Calculations on bismuth replacing gallium (Bi_Ga) in GaAl₇N₈ (Cm, no. 8) (alloy with an ordered atomic arrangement) with DD-RSH-CAM (remark: spin-orbit coupling matters here, and is left out) yield a transition level above valence band (+2/+1) of 2.58 eV, a transition level below conduction band (+2/+1) of 3.40 eV, a transition level above valence band (+1/0) of 3.31 eV and a transition level below conduction band (+1/0) of 2.68 eV.

Calculations on the reaction 1/2 [IrCl3]2(g) + 3/4 N2H4(g) → Ir(s) + 3/4 N2(g) + 3 HCl(g) with rev-vdW-DF2 (remark: this method missed its lab check, putting depositions too far uphill) yield an electronic reaction energy of -2.07 eV, a reaction free energy with each gas at 1 bar (200 °C) of -4.01 eV, a reaction free energy with each gas at 1 bar (300 °C) of -4.34 eV and a reaction free energy with each gas at 1 bar (400 °C) of -4.67 eV.

With r2SCAN+rVV10, we obtain for C on W's site in 2H-WSe2 (P63/mmc) a Bader charge of the C atom (defect charge +1) of -0.80 e, a Bader charge of the C atom (defect charge -1) of -0.78 e and a Bader charge of the C atom (defect charge -2) of -0.77 e.

Calculations on the fourth transition state in the aqueous cleavage of the Si-N bond of SiF3-NH2 (a cluster model of silicon nitride) by F⁻ (3 further explicit waters, etchant at 1 mol/L, associative path; at this point: Si-N breaks) with B3LYP-D4/C-PCM yield a Si-N distance (bond to the leaving group) of 3.137 Å and a magnitude of the imaginary frequency of 114 cm-1.

With r2SCAN-D4//ωB97X-D3(BJ), we obtain for the gas-phase dissociative ionization e⁻ + TiMe → Ti + CH3⁺ + 2 e⁻ (remark: not checked against measurements; a ground state's spin is unsure) a thermochemical threshold energy at 0 K of 12.93 eV.

Calculations on the gas-phase dissociation GeH2MeCl⁻ → GeH2Me + Cl⁻ with ωB97M-V//ωB97X-D3(BJ) (remark: not checked against measurements; the ion is at best metastable; a dipole-bound anion wouldn't show in this basis) yield a dissociation energy at 0 K of 0.64 eV.

With PBE0-D3(BJ)//ωB97X-D3(BJ), we obtain for the gas-phase reaction Ru(chd)(CO)2 + SiH3OH → RuH(OSiH3)(chd)(CO)2 (second reactant: a molecular model of a lone silanol, in its smallest model; surface modeled: silica; chd: 1,3-cyclohexadiene) (remark: not checked against measurements; the path may end in a higher isomer of the product) a reaction enthalpy at 298 K of -3.4 kJ/mol.

Calculations on the reaction In(PMe3)* + 3 F* → In vacancy + InF3(PMe3)(g) at a top In atom (originally bonded to 6 F) on (011̄2)-oriented InF₃ surface (lateral cell area of 1.17 nm²) with ωB97M-V//r2SCAN+rVV10 (remark: not checked against measurements) yield a desorption energy of the etch product of 4.77 eV.

With r2SCAN + a Boltzmann size-effect model, we obtain for CaPd₅ (P6/mmm, no. 191) (monocrystalline with (0001) top facet, current flow in the plane of that facet and normal to [112̄0], zero surface specularity) (remark: not checked against measurements; its bulk resistivity comes from a calculation that missed its lab check) a square-wire resistivity at 295 K (5 nm wide) of 41.9 μΩ cm, a square-wire resistivity at 295 K (10 nm wide) of 31.7 μΩ cm and a square-wire resistivity at 295 K (20 nm wide) of 26.6 μΩ cm.

Calculations on Ru(dmbd)(CO)2 adsorbed on Ru/Si-terminated CsCl-type RuSi(110) (dmbd: 2,3-dimethylbutadiene) with optB88-vdW//rev-vdW-DF2 (remark: the same calculation in rev-vdW-DF2 missed its lab check) yield a formation energy (against Ru(s), CH4(g), H2O(g) and H2(g)) of 7.12 eV.

Calculations on chromium on a lattice site (Cr_Co) in alpha-Co with RPBE (remark: this method missed its lab check) yield a lowest principal value of the elastic dipole (positive if it expands the crystal) of -0.8 eV, a middle principal value of the elastic dipole (positive if it expands the crystal) of 1.2 eV and a highest principal value of the elastic dipole (positive if it expands the crystal) of 1.2 eV.

With RPBE-D3(0) on r2SCAN+rVV10 geometries, we obtain for a single Cl atom interacting with a free-standing graphene sheet with one C vacancy (at the landing position) a net spin moment of 0.02 μB.